First-principles data

formula & method & mean density of states in a window of roughly ±0.4 eV centred on EF [states/eV per atom] \\
\hline
pyrite-type PdSe₂ & DFT (PBEsol) & 0.565 \\